Relaxed structures from a DFT study of a Si vacancy near the interface of SiO2 on Si0.5Ge0.5(001) strained to Si

They can include metastable forms and reference structures, such as a clean host or a free molecule. Learned potentials proposed many of the starting structures, and made any amorphous part.

A periodic cell (Ge44H6O69Si88, charge -3, net moment 1 μB), relaxed in r2SCAN:
207
Lattice="10.8886 0 0 0 10.8886 0 0.5626 0.159 30.5215" pbc="T T T"
O 2.892 8.172 0.145
O 8.401 2.682 0.268
Si 1.725 7.098 0.634
Si 1.357 1.263 0.749
Si 4.443 4.165 0.677
Si 3.964 9.329 0.667
Si 7.31 1.56 0.81
Si 7.547 7.376 0.797
Si 9.189 9.13 0.792
Si 9.468 3.795 0.881
Si 2.841 5.411 1.912
Si 8.349 5.518 2.036
Ge 0.184 8.25 2.018
Ge 5.657 8.245 1.98
Si 2.838 10.888 2.043
Ge 5.759 2.823 2.106
Ge 0.122 2.637 2.214
Si 8.313 10.841 2.159
Ge 4.245 1.402 3.405
Si 1.56 4.096 3.431
Ge 4.246 6.788 3.363
Si 7.061 4.196 3.532
Ge 9.743 6.816 3.482
Si 1.538 9.568 3.498
Si 6.912 9.573 3.53
Ge 9.637 1.289 3.62
Si 2.916 2.784 4.833
Si 2.942 8.204 4.824
Ge 5.566 0.033 4.926
Si 8.359 2.81 4.925
Ge 0.214 5.416 4.899
Ge 5.61 5.48 4.909
Si 8.334 8.218 4.854
Ge 0.163 10.818 4.98
Ge 1.577 1.394 6.262
Ge 6.998 1.424 6.299
Si 4.229 4.107 6.279
Si 9.695 4.122 6.334
Ge 1.605 6.847 6.265
Ge 7.033 6.863 6.327
Si 4.247 9.521 6.326
Si 9.64 9.497 6.346
Ge 0.192 2.764 7.703
Ge 5.618 2.808 7.711
Si 2.92 5.456 7.689
Si 8.41 5.51 7.747
Ge 11.027 8.124 7.714
Si 2.853 10.853 7.67
Si 8.3 10.889 7.708
Ge 5.739 8.302 7.811
Ge 4.181 1.382 9.034
Ge 9.68 1.353 9.099
Si 1.568 4.115 9.082
Si 7.028 4.156 9.096
Ge 4.265 6.853 9.104
Si 1.478 9.553 9.074
Ge 9.537 7.014 9.296
Si 7.191 9.582 9.323
Ge 11.006 5.417 10.428
Si 2.874 2.748 10.472
Si 8.308 2.756 10.486
Ge 5.714 5.53 10.54
Si 2.835 8.217 10.461
Ge 5.55 10.907 10.454
Ge 10.813 10.64 10.553
Si 8.874 8.958 11.197
Ge 1.482 1.275 11.78
Si 4.238 4.118 11.845
Ge 7.223 7.037 11.818
Ge 6.894 1.409 11.896
Si 9.663 4.081 11.883
Ge 1.49 6.803 11.859
Si 4.163 9.57 11.862
Ge 10.717 8.186 12.977
Si 8.169 10.606 12.968
Ge 11.04 2.669 13.224
Si 2.874 5.409 13.23
Ge 5.577 8.206 13.184
Si 8.317 5.437 13.267
Si 2.796 10.855 13.295
Ge 5.522 2.805 13.363
Ge 9.547 1.095 14.343
Si 1.338 9.359 14.431
Si 1.559 4.041 14.611
Ge 4.237 6.831 14.603
Si 6.87 9.544 14.638
Si 7.012 4.129 14.699
Ge 9.663 6.785 14.708
Ge 4.128 1.369 14.786
Si 8.341 2.549 15.832
Si 10.889 10.656 15.787
Si 2.716 8.133 15.899
Si 8.238 8.213 16.023
Ge 11.091 5.348 16.061
Ge 5.798 5.676 16.094
Si 2.995 2.974 16.176
Ge 5.567 10.862 16.168
O 1.03 0.817 16.532
Si 10.019 3.532 17.135
Si 4.21 4.575 17.327
Si 3.902 9.558 17.314
Si 9.398 9.72 17.316
Si 7.294 1.133 17.37
Si 1.802 6.533 17.351
Si 0.76 1.962 17.638
O 2.252 2.611 17.663
Ge 6.913 7.181 17.734
O 3.053 5.611 17.903
O 8.385 10.899 17.907
H 3.007 10.486 18.067
H 9.531 3.883 18.487
O 4.982 3.944 18.636
O 6.835 2.013 18.688
O 1.103 7.169 18.698
O 9.978 8.942 18.669
Si 5.295 8.529 18.839
O 11.213 1.207 19.019
Si 6.317 3.392 19.344
O 7.519 4.486 19.439
Si 10.624 7.644 19.392
O 9.584 6.388 19.455
Si 7.986 6.046 19.614
O 5.885 9.831 19.71
O 4.748 7.513 20.043
Si 10.928 1.224 20.59
O 5.867 3.072 20.863
O 11.034 8.111 20.904
O 9.341 1.173 20.983
O 0.681 2.575 21.187
O 7.752 6.352 21.231
Si 5.631 10.388 21.201
O 0.699 10.759 21.218
O 4.64 0.771 21.314
O 3.276 2.97 21.523
Si 4.574 7.659 21.639
Si 4.736 2.333 21.724
Si 10.931 9.415 21.84
O 7.04 10.879 21.814
O 1.595 4.952 21.916
O 3.048 7.263 22.021
Si 8.595 0.24 22.085
Si 1.793 3.33 22.064
O 4.945 9.186 22.064
O 9.354 9.7 22.123
O 5.527 6.667 22.489
Si 7.037 6.122 22.661
Si 2.333 6.064 22.828
O 7.02 4.558 23.126
O 0.791 9.147 23.246
O 5.234 2.533 23.263
O 8.735 0.946 23.531
O 1.544 2.819 23.579
O 3.473 5.24 23.633
O 1.331 6.679 23.935
O 7.727 6.963 23.874
Si 6.233 3.508 24.084
H 2.007 3.239 24.311
Si 0.677 8.069 24.435
O 10.031 7.779 24.771
O 7.238 2.572 24.938
Si 8.125 1.219 24.991
O 5.373 4.372 25.154
Si 3.952 5.127 25.16
Si 8.598 7.229 25.211
O 7.227 10.821 25.45
O 1.402 8.633 25.746
O 2.792 4.219 25.845
O 4.088 6.591 25.819
O 9.376 1.474 25.985
O 8.767 5.831 26.027
O 7.962 8.371 26.181
O 5.455 8.863 26.233
H 2.855 10.603 26.365
Si 6.907 9.576 26.45
O 0.812 2.698 26.686
Si 4.572 7.677 26.925
Si 2.159 9.44 26.928
Si 10.197 2.249 27.142
Si 2.086 3.579 27.154
O 9.399 3.627 27.477
Si 9.02 5.21 27.507
O 3.26 8.398 27.547
O 3.18 2.637 27.872
O 5.341 4.179 27.926
O 6.955 10.193 27.949
O 5.446 6.855 28.019
O 1.086 9.954 28.02
O 1.672 4.795 28.117
O 10.245 6.047 28.19
O 5.438 1.472 28.262
O 7.648 5.384 28.333
O 10.364 1.184 28.352
Si 4.636 2.846 28.554
Si 6.064 5.473 28.619
Si 6.2 0.253 29.038
Si 0.624 5.551 29.096
Si 11.061 10.784 29.08
O 9.965 9.782 29.721
O 1.443 6.742 29.812
O 5.127 10.231 29.834
H 7.814 7.313 29.881
O 7.284 0.945 30.001
O 4.511 3.153 30.13
O 10.924 4.477 30.128
O 5.795 5.41 30.213
O 1.061 0.389 30.316
H 2.515 2.362 30.321

A periodic cell (Ge44H6O69Si88, charge -3, net moment 1 μB), relaxed in r2SCAN:
207
Lattice="10.8886 0 0 0 10.8886 0 0.5626 0.159 30.5215" pbc="T T T"
O 2.873 8.183 0.144
O 8.382 2.693 0.266
Si 1.706 7.109 0.631
Si 1.338 1.273 0.745
Si 4.421 4.172 0.675
Si 3.946 9.341 0.664
Si 7.292 1.569 0.807
Si 7.524 7.388 0.795
Si 9.166 9.141 0.789
Si 9.449 3.806 0.878
Si 2.817 5.421 1.909
Si 2.821 0.014 2.039
Si 8.328 5.53 2.031
Ge 0.16 8.261 2.011
Ge 5.634 8.257 1.981
Ge 5.738 2.831 2.101
Ge 0.102 2.648 2.212
Si 8.294 10.855 2.159
Ge 4.224 1.414 3.404
Si 1.537 4.106 3.431
Ge 4.218 6.801 3.36
Si 7.037 4.207 3.525
Ge 9.722 6.827 3.477
Si 1.507 9.587 3.486
Si 6.893 9.585 3.526
Ge 9.613 1.31 3.624
Si 2.892 2.794 4.832
Si 2.9 8.216 4.811
Si 8.316 8.23 4.849
Ge 5.546 0.044 4.918
Si 8.335 2.834 4.929
Ge 0.186 5.425 4.899
Ge 5.58 5.484 4.898
Ge 0.143 10.838 4.979
Ge 1.548 1.418 6.269
Ge 6.976 1.438 6.291
Si 4.204 4.117 6.279
Ge 1.576 6.853 6.266
Ge 7.002 6.872 6.307
Si 4.195 9.542 6.297
Si 9.618 9.514 6.34
Si 9.671 4.145 6.35
Ge 0.155 2.772 7.719
Ge 5.599 2.819 7.706
Si 2.888 5.458 7.69
Ge 0.147 8.178 7.713
Ge 5.651 8.284 7.75
Si 2.829 10.874 7.67
Si 8.286 10.914 7.7
Si 8.365 5.535 7.756
Ge 4.153 1.407 9.032
Ge 9.685 1.326 9.128
Si 1.535 4.131 9.094
Si 7.014 4.149 9.1
Ge 4.234 6.844 9.105
Si 1.477 9.584 9.101
Si 7.06 9.593 9.21
Ge 9.585 7.008 9.275
Ge 5.519 10.929 10.444
Si 2.845 2.754 10.479
Si 8.312 2.753 10.483
Ge 11.019 5.449 10.484
Ge 5.677 5.502 10.532
Si 2.83 8.22 10.469
Ge 10.767 10.573 10.616
Si 8.637 8.782 10.904
Ge 1.478 1.251 11.774
Ge 7.159 6.98 11.831
Ge 6.925 1.373 11.884
Si 4.229 4.095 11.851
Si 9.665 4.075 11.892
Ge 1.497 6.843 11.917
Si 4.165 9.572 11.864
Si 8.213 10.515 12.888
Ge 10.737 8.307 12.998
Ge 11.049 2.651 13.226
Si 2.885 5.4 13.246
Ge 5.575 8.207 13.195
Si 8.354 5.455 13.278
Si 2.808 10.853 13.308
Ge 5.55 2.786 13.354
Ge 9.562 1.034 14.303
Si 1.408 9.327 14.478
Si 1.569 4.026 14.62
Ge 4.263 6.807 14.619
Si 6.915 9.528 14.619
Si 7.044 4.117 14.687
Ge 9.725 6.817 14.698
Ge 4.154 1.362 14.786
Si 8.378 2.521 15.797
Si 10.923 10.635 15.782
Si 2.776 8.117 15.942
Si 8.264 8.197 16.023
Ge 11.109 5.346 16.068
Ge 5.827 5.65 16.101
Ge 5.608 10.853 16.149
Si 3.011 2.958 16.182
O 1.03 0.828 16.523
Si 10.031 3.524 17.123
Si 4.231 4.554 17.334
Si 3.957 9.561 17.327
Si 9.425 9.708 17.311
Si 7.33 1.127 17.355
Si 1.83 6.515 17.369
Si 0.768 1.961 17.641
O 2.267 2.599 17.67
Ge 6.937 7.168 17.737
O 3.076 5.586 17.921
O 8.418 10.894 17.9
H 3.055 10.499 18.059
H 9.505 3.868 18.462
O 5.005 3.924 18.642
O 6.869 2.008 18.672
O 1.125 7.15 18.714
O 9.999 8.926 18.666
Si 5.333 8.527 18.853
O 11.222 1.196 19.019
Si 6.343 3.375 19.344
Si 10.642 7.632 19.397
O 7.536 4.476 19.455
O 9.603 6.375 19.467
Si 8.004 6.036 19.619
O 5.936 9.816 19.735
O 4.762 7.513 20.047
Si 10.937 1.218 20.588
O 5.892 3.041 20.86
O 11.044 8.106 20.91
O 9.349 1.171 20.986
O 0.693 2.57 21.181
O 7.761 6.351 21.235
Si 5.65 10.38 21.218
O 0.706 10.755 21.222
O 4.646 0.756 21.316
O 3.291 2.965 21.507
Si 4.581 7.655 21.641
Si 4.746 2.321 21.718
Si 10.936 9.411 21.843
O 7.046 10.888 21.845
O 1.608 4.947 21.907
O 3.054 7.263 22.021
Si 8.607 0.241 22.093
Si 1.809 3.325 22.052
O 4.959 9.178 22.076
O 9.359 9.697 22.123
O 5.529 6.655 22.489
Si 7.04 6.117 22.66
Si 2.337 6.061 22.823
O 7.025 4.554 23.127
O 5.233 2.531 23.259
O 0.788 9.145 23.253
O 8.759 0.946 23.54
O 1.566 2.813 23.569
O 3.474 5.238 23.632
O 1.329 6.673 23.928
O 7.721 6.962 23.877
Si 6.233 3.505 24.081
H 2.024 3.24 24.3
Si 0.674 8.059 24.435
O 10.029 7.765 24.774
O 7.238 2.569 24.934
Si 8.129 1.218 24.991
O 5.372 4.368 25.153
Si 3.954 5.128 25.159
Si 8.591 7.227 25.213
O 7.228 10.821 25.446
O 2.79 4.228 25.849
O 4.092 6.593 25.817
O 1.395 8.617 25.753
O 9.37 1.474 25.997
O 8.749 5.829 26.032
O 7.961 8.373 26.182
O 5.452 8.866 26.23
Si 6.905 9.578 26.448
H 2.839 10.599 26.358
O 0.804 2.709 26.682
Si 4.57 7.68 26.922
Si 2.151 9.435 26.927
Si 10.193 2.254 27.146
Si 2.078 3.587 27.153
O 9.391 3.63 27.485
Si 9.009 5.212 27.512
O 3.259 8.4 27.547
O 3.169 2.641 27.871
O 5.331 4.185 27.928
O 6.946 10.198 27.947
O 5.445 6.861 28.018
O 1.079 9.95 28.023
O 1.663 4.799 28.121
O 10.234 6.053 28.188
O 5.428 1.479 28.262
O 7.64 5.383 28.346
O 10.368 1.193 28.357
Si 4.623 2.852 28.552
Si 6.055 5.478 28.622
Si 6.19 0.258 29.034
Si 0.612 5.558 29.094
Si 11.054 10.785 29.08
O 9.949 9.789 29.718
O 1.428 6.752 29.808
O 5.115 10.238 29.832
H 7.787 7.328 29.879
O 7.272 0.95 29.999
O 4.491 3.159 30.129
O 10.91 4.489 30.129
O 5.776 5.418 30.215
O 1.053 0.382 30.322
H 2.482 2.377 30.312

A periodic cell (Ge44H6O69Si88, charge -2), relaxed in r2SCAN:
207
Lattice="10.8886 0 0 0 10.8886 0 0.5626 0.159 30.5215" pbc="T T T"
O 2.896 8.189 0.154
O 8.403 2.701 0.277
Si 1.729 7.114 0.634
Si 4.452 4.185 0.677
Si 3.967 9.349 0.665
Si 1.361 1.286 0.75
Si 7.313 1.577 0.814
Si 7.56 7.406 0.808
Si 9.203 9.163 0.822
Si 9.47 3.815 0.881
Si 2.848 5.431 1.916
Si 2.844 0.021 2.045
Si 8.358 5.542 2.041
Ge 0.201 8.267 2.032
Ge 5.662 8.272 1.983
Ge 5.768 2.847 2.111
Ge 0.123 2.658 2.217
Si 8.317 10.878 2.184
Ge 4.25 1.424 3.403
Si 1.563 4.114 3.43
Ge 4.254 6.812 3.366
Si 7.067 4.223 3.537
Ge 9.752 6.835 3.487
Si 1.554 9.591 3.508
Si 6.915 9.595 3.536
Ge 9.642 1.335 3.645
Si 2.921 2.804 4.83
Si 2.959 8.226 4.837
Ge 5.571 0.058 4.923
Ge 0.219 5.436 4.902
Ge 5.612 5.499 4.912
Si 8.341 8.238 4.855
Si 8.364 2.862 4.954
Ge 0.169 10.842 4.981
Ge 1.58 1.418 6.258
Ge 6.997 1.452 6.294
Si 4.231 4.126 6.279
Ge 1.617 6.856 6.262
Ge 7.036 6.889 6.329
Si 9.643 9.521 6.341
Si 4.264 9.551 6.336
Si 9.703 4.184 6.375
Ge 0.197 2.785 7.701
Ge 5.622 2.832 7.709
Si 2.923 5.467 7.693
Ge 0.172 8.168 7.696
Si 2.864 10.883 7.664
Si 8.306 10.922 7.694
Si 8.394 5.574 7.8
Ge 5.741 8.307 7.819
Ge 4.186 1.404 9.028
Ge 9.682 1.375 9.088
Si 1.575 4.12 9.082
Si 7.029 4.167 9.108
Ge 4.265 6.861 9.109
Si 1.507 9.572 9.065
Ge 9.65 7.046 9.328
Si 7.177 9.635 9.309
Si 2.863 2.739 10.47
Si 8.31 2.759 10.486
Ge 11.037 5.404 10.464
Ge 5.703 5.526 10.541
Si 2.836 8.218 10.463
Ge 10.801 10.631 10.508
Ge 5.532 10.923 10.456
Si 8.829 8.875 11.119
Ge 1.463 1.255 11.78
Ge 6.894 1.405 11.888
Si 4.237 4.101 11.852
Si 9.659 4.074 11.891
Ge 1.52 6.793 11.881
Ge 7.194 7.011 11.865
Si 4.16 9.565 11.862
Si 8.133 10.547 12.919
Ge 10.696 8.134 12.968
Ge 11.028 2.649 13.223
Si 2.883 5.384 13.245
Ge 5.552 8.194 13.199
Si 8.314 5.416 13.285
Si 2.784 10.838 13.292
Ge 5.516 2.781 13.365
Ge 9.546 1.032 14.296
Si 1.32 9.335 14.41
Si 1.554 4.017 14.612
Ge 4.24 6.797 14.62
Si 6.864 9.518 14.638
Si 7.002 4.101 14.701
Ge 9.657 6.758 14.724
Ge 4.116 1.35 14.784
Si 8.336 2.492 15.785
Si 10.878 10.626 15.78
Si 2.698 8.104 15.882
Si 8.229 8.191 16.028
Ge 11.08 5.314 16.065
Ge 5.803 5.65 16.111
Si 2.989 2.954 16.179
Ge 5.554 10.839 16.159
O 1.017 0.799 16.506
Si 10 3.483 17.104
Si 4.203 4.553 17.335
Si 3.883 9.534 17.296
Si 9.389 9.701 17.318
Si 7.285 1.113 17.355
Si 1.789 6.511 17.35
Si 0.748 1.93 17.632
O 2.239 2.584 17.655
Ge 6.908 7.166 17.745
O 3.046 5.595 17.893
O 8.372 10.88 17.894
H 2.991 10.474 18.036
H 9.455 3.833 18.433
O 4.971 3.929 18.646
O 6.834 2.017 18.652
O 1.094 7.16 18.687
O 9.969 8.925 18.664
Si 5.275 8.515 18.836
O 11.204 1.175 19.007
Si 6.314 3.378 19.345
O 7.51 4.478 19.437
O 9.583 6.37 19.445
Si 10.619 7.631 19.395
Si 7.988 6.032 19.624
O 5.854 9.826 19.69
O 4.728 7.498 20.031
Si 10.934 1.206 20.585
O 5.878 3.037 20.858
O 11.03 8.1 20.901
O 9.347 1.16 20.977
O 0.696 2.56 21.162
O 7.757 6.347 21.234
Si 5.628 10.373 21.195
O 0.707 10.743 21.211
O 4.638 0.754 21.324
O 3.285 2.962 21.518
Si 4.563 7.641 21.632
Si 4.739 2.317 21.73
Si 10.936 9.404 21.844
O 7.047 10.854 21.786
O 1.597 4.937 21.913
O 3.039 7.251 22.018
Si 8.596 0.23 22.081
Si 1.798 3.316 22.055
O 4.95 9.164 22.053
O 9.362 9.693 22.129
O 5.52 6.642 22.468
Si 7.032 6.112 22.662
Si 2.328 6.051 22.831
O 7.023 4.549 23.12
O 0.801 9.133 23.245
O 5.238 2.526 23.265
O 8.722 0.945 23.522
O 1.543 2.796 23.566
O 3.471 5.234 23.636
O 1.323 6.664 23.936
O 7.703 6.96 23.881
Si 6.236 3.504 24.087
H 1.999 3.217 24.302
Si 0.669 8.055 24.434
O 10.017 7.774 24.748
O 7.242 2.574 24.943
Si 8.13 1.222 24.99
O 5.377 4.373 25.153
Si 3.957 5.13 25.162
Si 8.588 7.229 25.208
O 7.236 10.825 25.457
O 4.099 6.596 25.817
O 1.379 8.613 25.758
O 2.8 4.224 25.857
O 9.387 1.483 25.978
O 8.764 5.834 26.029
O 7.963 8.372 26.185
O 5.456 8.876 26.241
H 2.83 10.596 26.351
Si 6.912 9.581 26.455
O 0.819 2.708 26.698
Si 4.573 7.685 26.924
Si 2.146 9.432 26.924
Si 10.2 2.257 27.14
Si 2.095 3.587 27.164
O 9.4 3.633 27.483
Si 9.024 5.217 27.508
O 3.256 8.399 27.545
O 3.187 2.647 27.89
O 5.349 4.194 27.935
O 5.449 6.869 28.024
O 1.081 9.947 28.029
O 6.963 10.199 27.957
O 1.685 4.803 28.133
O 10.251 6.054 28.189
O 5.455 1.489 28.271
O 7.658 5.4 28.347
O 10.362 1.19 28.352
Si 4.646 2.86 28.559
Si 6.072 5.49 28.621
Si 6.211 0.264 29.039
Si 0.63 5.564 29.095
Si 11.069 10.798 29.08
O 1.442 6.757 29.821
O 9.977 9.809 29.756
O 5.131 10.248 29.839
H 7.837 7.343 29.89
O 7.29 0.947 30.018
O 4.527 3.165 30.14
O 10.929 4.497 30.137
O 5.803 5.432 30.22
O 1.085 0.415 30.304
H 2.527 2.408 30.351

A periodic cell (Ge44H6O69Si88, charge -2), relaxed in r2SCAN:
207
Lattice="10.8886 0 0 0 10.8886 0 0.5626 0.159 30.5215" pbc="T T T"
O 2.862 8.198 0.148
O 8.372 2.707 0.268
Si 1.695 7.122 0.623
Si 1.327 1.286 0.739
Si 4.411 4.182 0.67
Si 3.935 9.357 0.656
Si 7.283 1.58 0.801
Si 7.511 7.404 0.793
Si 9.154 9.157 0.795
Si 9.439 3.821 0.871
Si 2.806 5.433 1.902
Si 2.814 0.032 2.033
Si 8.317 5.545 2.026
Ge 0.149 8.271 2.006
Ge 5.62 8.273 1.977
Ge 5.729 2.841 2.094
Ge 0.092 2.663 2.206
Si 8.285 10.876 2.166
Ge 4.218 1.428 3.398
Si 1.528 4.119 3.424
Ge 4.202 6.814 3.352
Si 7.024 4.219 3.514
Ge 9.713 6.836 3.471
Si 1.491 9.605 3.473
Si 6.883 9.596 3.52
Ge 9.606 1.337 3.628
Si 2.884 2.808 4.823
Si 2.874 8.228 4.797
Si 8.307 8.238 4.84
Ge 5.538 0.054 4.907
Si 8.322 2.861 4.933
Ge 0.173 5.436 4.893
Ge 5.562 5.49 4.881
Ge 0.136 10.859 4.973
Ge 1.539 1.44 6.262
Ge 6.964 1.451 6.279
Si 4.191 4.13 6.271
Ge 1.558 6.86 6.263
Ge 6.981 6.877 6.286
Si 9.607 9.53 6.324
Si 4.166 9.56 6.268
Si 9.663 4.173 6.361
Si 8.284 0.043 7.682
Ge 5.59 2.83 7.691
Ge 11.029 2.782 7.718
Si 2.867 5.463 7.685
Ge 0.151 8.22 7.704
Ge 5.586 8.263 7.697
Si 2.829 10.9 7.656
Si 8.332 5.561 7.766
Ge 4.144 1.434 9.026
Ge 9.696 1.318 9.128
Si 1.515 4.147 9.093
Si 7.009 4.136 9.098
Ge 4.209 6.837 9.106
Si 1.492 9.612 9.091
Si 6.959 9.615 9.111
Ge 9.619 7.02 9.263
Ge 5.497 10.939 10.436
Si 8.322 2.74 10.478
Si 2.827 2.761 10.476
Ge 5.646 5.469 10.511
Ge 11.011 5.463 10.512
Si 2.823 8.234 10.47
Ge 10.781 10.564 10.62
Si 8.423 8.679 10.739
Ge 1.486 1.242 11.771
Si 4.228 4.073 11.848
Ge 7.097 6.922 11.838
Ge 6.996 1.282 11.861
Si 9.664 4.062 11.897
Ge 1.47 6.883 11.928
Si 4.168 9.569 11.867
Si 8.33 10.365 12.851
Ge 10.759 8.395 13.107
Ge 11.06 2.638 13.224
Ge 5.565 8.194 13.202
Ge 5.589 2.74 13.334
Si 2.885 5.401 13.259
Si 8.368 5.455 13.278
Si 2.831 10.861 13.313
Ge 9.6 0.985 14.283
Si 1.484 9.341 14.54
Si 1.582 4.011 14.623
Ge 4.281 6.783 14.634
Si 6.96 9.479 14.604
Si 7.063 4.097 14.675
Ge 9.73 6.82 14.713
Ge 4.179 1.358 14.787
Si 8.411 2.496 15.762
Si 10.959 10.63 15.808
Si 2.83 8.103 15.976
Ge 11.134 5.346 16.06
Ge 5.85 5.624 16.11
Si 8.272 8.172 16.055
Ge 5.657 10.845 16.112
Si 3.025 2.95 16.195
O 1.03 0.857 16.536
Si 10.038 3.529 17.104
Si 7.361 1.124 17.339
Si 4.247 4.54 17.349
Si 4.018 9.567 17.323
Si 9.446 9.695 17.323
Si 1.848 6.509 17.386
Si 0.773 1.979 17.666
O 2.277 2.607 17.681
Ge 6.947 7.143 17.762
O 3.092 5.574 17.924
O 8.444 10.892 17.89
H 3.111 10.536 18.008
H 9.449 3.882 18.411
O 6.886 2.012 18.639
O 5.022 3.92 18.654
O 1.134 7.139 18.721
O 10.013 8.914 18.674
Si 5.356 8.528 18.874
O 11.217 1.207 19.03
Si 6.36 3.36 19.353
Si 10.655 7.621 19.415
O 7.553 4.46 19.473
O 9.617 6.363 19.473
Si 8.023 6.018 19.643
O 5.966 9.807 19.755
O 4.748 7.519 20.044
Si 10.941 1.215 20.606
O 5.912 3 20.858
O 11.054 8.098 20.921
O 9.353 1.167 20.998
O 0.703 2.564 21.194
O 7.777 6.347 21.248
Si 5.662 10.37 21.24
O 0.712 10.746 21.222
O 4.648 0.738 21.326
O 3.303 2.961 21.492
Si 4.576 7.646 21.644
Si 4.751 2.305 21.722
O 1.615 4.938 21.914
Si 10.943 9.406 21.855
O 7.052 10.885 21.87
O 3.05 7.258 22.022
Si 8.615 0.236 22.11
Si 1.827 3.318 22.058
O 4.969 9.162 22.086
O 9.365 9.69 22.127
O 5.526 6.631 22.467
Si 7.038 6.108 22.667
Si 2.337 6.057 22.831
O 7.026 4.545 23.126
O 5.232 2.527 23.261
O 0.793 9.142 23.265
O 8.776 0.94 23.554
O 1.601 2.795 23.573
O 3.48 5.239 23.638
O 1.329 6.668 23.934
O 7.697 6.961 23.887
Si 6.233 3.499 24.085
H 2.051 3.227 24.305
Si 0.666 8.051 24.443
O 10.016 7.753 24.758
O 7.24 2.564 24.935
Si 8.132 1.216 24.999
O 5.374 4.363 25.158
Si 3.958 5.128 25.165
Si 8.581 7.225 25.215
O 7.228 10.819 25.448
O 4.096 6.592 25.823
O 1.369 8.603 25.773
O 2.791 4.231 25.853
O 9.366 1.472 26.015
O 8.736 5.827 26.035
O 7.96 8.373 26.189
O 5.449 8.87 26.233
Si 6.903 9.579 26.448
H 2.814 10.597 26.351
O 0.798 2.717 26.688
Si 4.567 7.685 26.925
Si 2.137 9.432 26.931
Si 10.189 2.26 27.155
Si 2.075 3.592 27.154
O 9.385 3.634 27.498
Si 9.001 5.215 27.514
O 3.254 8.404 27.548
O 3.163 2.645 27.876
O 5.324 4.196 27.935
O 6.943 10.202 27.949
O 5.44 6.872 28.029
O 1.076 9.949 28.04
O 1.663 4.805 28.127
O 10.227 6.06 28.186
O 5.429 1.491 28.266
O 10.372 1.204 28.373
O 7.637 5.391 28.358
Si 4.617 2.86 28.552
Si 6.051 5.488 28.624
Si 6.187 0.265 29.029
Si 0.607 5.568 29.087
Si 11.05 10.79 29.086
O 9.938 9.801 29.729
O 1.417 6.765 29.806
O 5.108 10.25 29.831
H 7.78 7.341 29.878
O 7.268 0.948 30.005
O 4.48 3.166 30.133
O 10.905 4.505 30.133
O 5.771 5.428 30.22
O 1.042 0.378 30.341
H 2.462 2.389 30.301
